Simulation summary

According to mTASK, monoclinic Hf<sub>2</sub>Zr<sub>2</sub>Al<sub>2</sub>C<sub>5</sub> (Cm) has a density of states within about 0.4 eV of the Fermi level of 0.283 states/eV per atom.

According to r2SCAN, the neutral Ge vacancy (V<sub>Ge</sub>) (site 1 of 2) in orthorhombic La<sub>5</sub>Ge<sub>2</sub>Te (Fmmm) (32-atom supercell) has a mean outward shift of the defect site's first shell of neighbours of 0.017 Å and a largest shift of a host atom of 0.107 Å.

According to optB88-vdW, the neutral Se vacancy (V<sub>Se</sub>) (site 1 of 2) in monoclinic Sn<sub>5</sub>Se<sub>4</sub> (P2<sub>1</sub>/c) (36-site supercell, μ_Sn at the Sn-rich limit) (remark: doubtful: it includes the strain energy of another functional's geometry) has a formation energy of 0.4 eV.

According to r2SCAN, the (101) surface of tetragonal Sc<sub>2</sub>Rh<sub>4</sub>Pt<sub>2</sub>B (I4/mmm) (9.2 Å slab) has a mean distance to the nearest neighbour of 2.216 Å, a distance between the film's outermost nuclei of 6.944 Å and a shortest distance between two atoms of 2.038 Å.

At the PBEsol level, the (001) surface of orthorhombic CrCoP (Pnma) (6.6 Å slab) shows a density of states within about 0.2 eV of the Fermi level of 0.704 states/eV per atom, a spin polarisation near the Fermi level of 17.74 % and a largest spin moment on one atom of 2.612 μB.

At the HSE06 level, cubic Rb<sub>6</sub>BiAsS<sub>8</sub> (P-43m) shows a volume of 33 Å³/atom.

According to r2SCAN, a (100) film of Y2AuSi2 (about 10 Å thick (on the ordered crystal's own axes)) has a density of states within about 0.2 eV of the Fermi level of 0.467 states/eV per atom.

At the HSE06 level, Sb at the Pt position (Sb<sub>Pt</sub>) in tetragonal Pt<sub>2</sub>AgSe<sub>4</sub> (I4<sub>1</sub>/amd) (on 1 of 8 sublattice sites) shows a substitution energy of 1.0 eV.

According to r2SCAN, rhombohedral Zr<sub>2</sub>Ti<sub>2</sub>C<sub>3</sub>N (R-3m) has a density of states within about 0.2 eV of the Fermi level of 0.224 states/eV per atom.

According to r2SCAN, the tetragonal intermetallic YMn2Ga4(1 0 1) surface (I4/mmm, #139) (4.0 Å thick film) has a surface energy of 1.0 J/m2.

At the r2SCAN level, hexagonal Sc<sub>2</sub>ZnAl<sub>3</sub> (P6<sub>3</sub>/mmc) shows a volume of 18 Å³/atom.

At the HSE06 level, AgTlSn2Cl6 (P1) shows a calculated widest gap near the Fermi level of 3.371 eV and a calculated gap between filled and empty levels of 3.371 eV.

According to HSE06, a (001)-cut slab of TiPt<sub>4</sub> (thickness ≈ 14 Å, indices referred to the ordered cell, Ni substituted for the outermost Pt) has a work function of 3.8 eV.

According to SevenNet-l3i5 (machine-learned potential), the (10-10) surface of trigonal GdLa<sub>2</sub>O<sub>3</sub> (P-3m1) (12.2 Å slab) has a surface energy of 0.6 J/m2.

According to revTPSS, Br substituting for S (site 1 of 3) in Sn2S3Se (P3m1) (1 in 12) has a calculated widest gap near the Fermi level of 0.643 eV and a calculated gap between filled and empty levels of 0.000 eV.

According to optPBE-vdW, Pt at the Ta position (Pt<sub>Ta</sub>) (site 1 of 2) in 6R-TaSe<sub>2</sub> (on 1 of 8 sublattice sites) has a density of states within about 0.4 eV of the Fermi level of 0.531 states/eV per atom.